## CuPtAl2 [Cmmm]
HSE06 hybrid DFT results
remark: doubtful
mean Fermi velocity: 12.50 10⁵ m/s

## OsRuP4 [P2/m]
r2SCAN meta-GGA results
mean electron mass: 0.77 m_e

## AlBNP [Pmc2_1]
evGW0@r²SCAN results
theoretical smallest direct gap: 2.094 eV

## EuIrGe2 [R-3m]
MACE-MPA-0 (machine-learned potential) results
remark: without LO-TO splitting
top optical phonon: 185 cm-1

## Ta4CN3 [Cmm2]
PET-OMat-S (machine-learned potential) results
volume: 11.1 Å³/atom

## MgCd7O8 [P3m1]
PET-OMat-S (machine-learned potential) results
volume: 16.4 Å³/atom

## cubic titanium trialuminide, under uniaxial strain of -0.5% in the [110] direction
vdW-DF3-opt1 results
remark: without LO-TO splitting
top optical phonon: 352 cm-1

## Mg3ZnO4 [P4/nmm]
SevenNet-0 (machine-learned potential) results
energy of formation: -2.39 eV/atom

## SbAsBi6 [R3m]
HSE06 hybrid DFT results
theoretical band gap: 0.00 eV

## InGa3P2Sb2 [R3m], +3% shear deformation between [11-20] and [1-100]
SOGGA results
energy relative to the unstrained cell: 2.434 meV/atom
shear stress: 1.022 GPa

## TaAsO5 [P4/nmm]
DFT (PBEsol) results
volume: 12.8 Å³/atom

## Ta4GeSi7 [Pmm2]
r2SCAN meta-GGA results
volume: 14.7 Å³/atom